Simulation summary

Calculations on the gas-phase reaction LaH3 + H2O → LaH2(OH) + H2 with CCSD(T)//PBE0-D3(BJ) (remark: not checked against measurements) yield a reaction enthalpy ΔHr at T = 298 K of -184.2 kJ mol⁻¹.
Calculations on the V_Os–F complex in OsAl (Pm-3m, #221) with r2SCAN+rVV10 on rescaled r2SCAN geometries (remark: not checked against measurements) yield a log₁₀(N_vac/N_host) for a trapped F fraction of 0.5 at T = 100 °C of -45.5, a log₁₀(N_vac/N_host) for a trapped F fraction of 0.5 at T = 400 °C of -25.7 and a log₁₀(N_vac/N_host) for a trapped F fraction of 0.5 at T = 800 °C of -16.5.
With HSE06 on r2SCAN+rVV10 geometries, we obtain for 2H-WS2:Cl (P63/mmc, 6.25% S-site substitution, [Cl] = 2.3×10²¹ cm⁻³) (ordered uncharged dopants in a bulk layered crystal, r2SCAN+rVV10-optimized lattice of the undoped material, spin-orbit effects ignored) (remark: not checked against measurements) a ΔE_VBM (doped minus undoped, host cores aligned) of -0.083 eV, a valence-band-edge spectral weight after doping of 96 %, a Cl contribution to the valence band maximum of 0.5 %, an energy shift of the bottom of the conduction band on doping, with the cores of the host atoms lined up of -0.321 eV, a spectral weight retained by the conduction band edge of 78 % and a Cl-projected weight of the conduction-band edge of 4.3 %.
With r2SCAN, we obtain for solute W atoms in Nb (Im-3m, #229) (remark: this method missed its lab check on differences between solutes) an equilibrium vacancy-mechanism diffusion activation energy Q, measured from its lowest-energy site of 4.17 eV.
With DD-RSH-CAM, we obtain for Mo at the Al position (Mo_Al) in ordered Ga0.125Al0.875N (Cm, #8) (alloy with ordered site occupancy, 4b crystallographic site with 4 adjacent nitrogen atoms, 1.89 Å away on average) (remark: less sure for a partly filled d or f shell) a trap level Et − Ev (0/-) of 4.89 eV, a trap depth Ec − Et (0/-) of 1.09 eV, a trap level Et − Ev (-/2-) of 5.64 eV and a trap depth Ec − Et (-/2-) of 0.35 eV.
With PBE0-D3(BJ), we obtain for the gas-phase reaction La(dmae)3 → La(dmae)2 + dmae (dmae: 2-dimethylaminoethoxo) (remark: not checked against measurements; the functionals disagree widely) a BDE at 298 K of 486.3 kJ mol⁻¹ and a reaction entropy at 298 K and 1 bar of 209 J/(mol K).
Calculations on Al-terminated RuAl(100) slab carrying adsorbed Ru(CH2C(CH)CH2) with RPBE//rev-vdW-DF2 (remark: the same calculation in rev-vdW-DF2 missed its lab check) yield an energy of formation from Ru(s), CH4(g) and H2(g) of 5.78 eV.
Calculations on Fe at the Si position (Fe_Si) in β-Si3N4 (P63/m, #176) (charge 0, spin 2, about Cs symmetry, nucleus: Fe with 4 N at 1.81 to 1.86 Å, part of the defect and with the most spin) with r2SCAN on HSE06 geometries (remark: transition-metal guests' couplings missed their lab check; the ground state is unsure; the orbital term is left out, and may be large) yield an isotropic ⁵⁷Fe hyperfine coupling constant A_iso of -10.4 MHz and an axial component T of the ⁵⁷Fe hyperfine tensor (A∥ = a_iso + 2T) of -3.73 MHz.
With r2SCAN, we obtain for an In atom (bonded to 6 O at 2.05 to 2.45 Å) in amorphous In-Ga-O with In:Ga = 2:1 (non-defective cell, melt-quench realization 2) (remark: such values missed their lab check, which had only other elements; a learned potential made the glass) a ¹¹⁵In quadrupolar coupling constant C_Q of 328 MHz and a quadrupolar asymmetry of 0.42.
Calculations on one Ga atom on free-standing single-layer h-BN from which one hexagonal ring of six atoms is removed with rev-vdW-DF2 on r2SCAN+rVV10 geometries (remark: the same calculation in r2SCAN+rVV10 missed its lab check) yield an E_bind at the most favourable binding site, free-atom reference, positive when bound of 4.31 eV and an energy of the most strongly bound site measured from the adatom state on the pristine sheet of -4.00 eV.
Calculations on the reaction O-H* + Hf(NMe2)4 → O-Hf(NMe2)3* + HNMe2 (first ligand exchange) on a-HfO2 surface, OH coverage 6.7 nm⁻² (lateral cell area of 1.19 nm²) with rev-vdW-DF2//r2SCAN+rVV10 (remark: r2SCAN+rVV10 missed its lab check on barriers; a barrierless path may exist; a lower path may exist; one patch of a glass that a learned potential made) yield a forward reaction barrier from the adsorbed state of 0.37 eV, a TS energy vs. separated reactants of -1.46 eV, a reverse activation barrier measured from the adsorbed final state of 1.23 eV and an overall kinetic barrier for reaction and desorption (largest cumulative climb between any state and a later one) of 0.94 eV.
With RPBE//rev-vdW-DF2, we obtain for the fragmentation of a C6 chain adsorbed on Al-terminated Al3Ti(110) into surface-bound CCCC and C2 (chain-C6: a chain of bare carbon atoms) an activation energy from the adsorbed reactant of 1.21 eV.
Calculations on an O atom (bonded to 2 Ga and 1 Zn; 1.50 Å from the defect) at interstitial H (charge +1; as a hydroxyl; nearest metals Zn at 2.5 Å, Zn at 2.5 Å, In at 2.5 Å, Ga at 2.8 Å and Ga at 2.8 Å) in amorphous In-Ga-Zn oxide (In:Ga:Zn = 4:2:3) with LAK on r2SCAN geometries (remark: such values missed their lab check; a learned potential made the glass) yield a ¹⁷O quadrupole coupling C_Q (eQV_zz/h) of 3.69 MHz.
Calculations on the gas-phase reaction e + GaCl2(NC4H8) → GaCl(NC4H8) + Cl⁺ + 2e (ligand: pyrrolidino) with ωB97M-V//ωB97X-D3(BJ) (remark: not checked against measurements) yield a thermodynamic threshold (T = 0 K) of 17.35 eV.
With RPBE//rev-vdW-DF2, we obtain for decomposition of adsorbed MoO(OH)I2 to adsorbed MoOI2 and adsorbed OH on the Mo(111) surface (remark: the barrier may be far too high, as the path may not begin at the reactant's lowest pose; only an estimate, as no saddle converged) an activation energy from the adsorbed reactant of 0.93 eV.
Calculations on gaseous ReO(NH2) (name: amidooxorhenium) with PBE0-D3(BJ)//ωB97X-D3(BJ) yield an electronic spin-state splitting E_quintet − E_triplet of 0.33 eV.
With ωB97M-V/SMD//B3LYP-D4 with 12 explicit outer waters, we obtain for [Ga(C3H6NO3)(H2O)4]²⁺ in aqueous solution (octahedral, singlet, ligand bound by 1 amine N and 1 carboxyl O, protonated at alcohol O; ligand, in any protonation state: L-serinate) a total outer-water charge (IAO) of 0.65 e.
With DLPNO-CCSD(T)/CBS//B3LYP-D4 plus ωB97M-V/SMD solvation, we obtain for the breaking of the silicon–oxygen bond of SiF3-OSiH3, a cluster mimicking SiO2, by the F⁻ anion with the NH4⁺ cation in water (extra explicit H2O: 3, etchant: 1 mol/L, preassociated, mechanism: associative) (remark: this method missed its lab check; no saddle was found, so a constrained structure stands in for it; in ωB97M-V/SMD it lies below a neighboring minimum, so is no barrier from that side) a ΔG‡(TS1) vs. separated reactants (Si–F formation, 25 °C) of 27.5 kJ mol⁻¹.
Calculations on CFO adsorbed on Co(0001) with rev-vdW-DF2 yield a shortest O-Co distance (adsorbate O, surface Co) of 2.06 Å, a shortest C-Co distance (adsorbate C, surface Co) of 1.86 Å, a d(O–C) in the adsorbate of 1.25 Å and a d(C–F) in the adsorbate of 1.36 Å.
Calculations on a Cl atom (bonded to Mo, and to Ti of the surface; Cl-Mo 2.61 Å, Cl-surface Ti 2.39 Å) of intact adsorbed MoOCl4 on (111) surface of TiN with a full oxygen overlayer where the next nitrogen layer would lie and hydrogen on every third oxygen atom (1.08 nm⁻² coverage) with RPBE ΔSCF on r2SCAN+rVV10 geometries (remark: its lab check passed, but had no case like this; an idealized termination; a bond of the surface opens) yield an EB(Cl 2p3/2) (EF = 0, calibrated to one experimental line) of 198.52 eV.
With ωB97M(2)//PBE0-D3(BJ), we obtain for the gas-phase reaction GaCl2(NHiPr) → GaHCl2 + HN=CMe2 (remark: not checked against measurements) a reaction enthalpy ΔHr at T = 298 K of 119.2 kJ mol⁻¹.
With CCSD(T)//ωB97X-D3(BJ), we obtain for dissociative electron ionisation of an isolated AlBr2I molecule into AlBrI⁺, atomic bromine and 2 outgoing electrons (remark: not checked against measurements) a thermodynamic threshold (T = 0 K) of 11.49 eV.
Calculations on an H atom (neighbours Zn at 1.71 Å (which has 3 O), Zn at 1.86 Å (3 O); nearest O at 2.61 and 2.64 Å) at an O vacancy holding two H (charge 0; as two H on metals; the missing O was bonded to 1 In and 3 Zn; nearest metals Zn at 1.9 Å, In at 2.0 Å, Zn at 2.1 Å, Zn at 2.9 Å and Zn at 3.1 Å) in low-density amorphous InGaZnO4 (4.75 g/cm³) with HSE06 on r2SCAN geometries (remark: such values missed their lab check, which had only other elements; a learned potential made the glass) yield a ²H QCC (C_Q) of 0.031 MHz and a quadrupolar asymmetry of 0.89.
With B2GP-PLYP-D3(BJ)//ωB97X-D3(BJ), we obtain for Br atom loss from gaseous GeOBr2 to form GeOBr (remark: not checked against measurements) a BDE at 0 K of 2.93 eV.